{"compound": "Ge3C", "space_group": "P-3m1", "method": "GFN1-xTB (tight binding)", "compression modulus [GPa]": 99}
{"compound": "Ni3Si", "space_group": "Pm-3m", "method": "PBEsol", "compression modulus [GPa]": 241}
{"compound": "RbCdBr3", "space_group": "Pm-3m", "method": "PBEsol", "compression modulus [GPa]": 29}
{"compound": "GaAs", "space_group": "#194", "method": "PBE", "compression modulus [GPa]": 69, "experimental value": "GaAs (cubic, F-43m): bulk modulus = 75 GPa"}
{"compound": "fcc Cu", "method": "CHGNet 0.3.0 (machine-learned potential)", "compression modulus [GPa]": 171, "experimental value": "bulk modulus = 137 GPa (fcc)"}
{"compound": "chalcopyrite AgGaSe2", "method": "LDA", "compression modulus [GPa]": 67, "experimental value": "bulk modulus = 59.8 GPa (chalcopyrite)"}
{"compound": "Zr5SiN8", "space_group": "I-4", "method": "PET-OMat-S (machine-learned potential)", "compression modulus [GPa]": 111}
{"compound": "PbFCl-type BiOBr", "method": "PBE+D3(BJ)", "compression modulus [GPa]": 39}
{"compound": "KCaI3", "space_group": "#127", "method": "PET-MAD-S 1.6 (machine-learned potential)", "compression modulus [GPa]": 17}
{"compound": "HfB2", "space_group": "#191", "system": "fixed AlB2 cell", "method": "PBEsol", "compression modulus [GPa]": 444, "experimental value": "unstrained HfB2 (P6/mmm): bulk modulus = 210 GPa (298 K, derived from measured Young's and shear moduli; common value for TiB2, ZrB2 and HfB2)"}
{"compound": "LuGaO3", "space_group": "#185", "method": "PBEsol", "compression modulus [GPa]": 177}
{"compound": "InGaAl2P4", "space_group": "#115", "method": "r²SCAN", "compression modulus [GPa]": 84}
{"compound": "CdZnGa4O8", "space_group": "F-43m", "method": "PBEsol", "compression modulus [GPa]": 178}
{"compound": "LaYAl2O6", "space_group": "#164", "method": "PBE", "compression modulus [GPa]": 156}
{"compound": "GaAl5P3Sb3", "space_group": "Cm", "method": "LDA", "compression modulus [GPa]": 67}
{"compound": "NaCu2", "space_group": "#227", "method": "PBEsol", "compression modulus [GPa]": 70}
{"compound": "Ag4OS", "space_group": "P-43m", "method": "MACE-MPA-0 (machine-learned potential)", "compression modulus [GPa]": 54}
{"compound": "Mg3CdTe4", "space_group": "#215", "method": "PET-MAD-S 1.6 (machine-learned potential)", "compression modulus [GPa]": 36}
{"compound": "PdSe2", "space_group": "#205", "method": "SevenNet-0 (machine-learned potential)", "compression modulus [GPa]": 73}
{"compound": "Cd2SeTe", "space_group": "#115", "method": "PBE", "compression modulus [GPa]": 40}
{"compound": "ZrGeO4", "space_group": "#31", "method": "MACE-MPA-0+D3(BJ) (machine-learned potential)", "compression modulus [GPa]": 200, "experimental value": "ZrGeO4 (I41/a): bulk modulus = 238 GPa"}
{"compound": "HgTe", "space_group": "#194", "method": "PBEsol", "compression modulus [GPa]": 57, "experimental value": "HgTe (zincblende, F-43m): bulk modulus = 43 GPa"}
{"compound": "Na2TaNbO6", "space_group": "R3", "method": "MACE-MPA-0 (machine-learned potential)", "compression modulus [GPa]": 111}
{"compound": "Ru2FeNiSi8", "space_group": "R3m", "method": "SevenNet-l3i5 (machine-learned potential)", "compression modulus [GPa]": 149}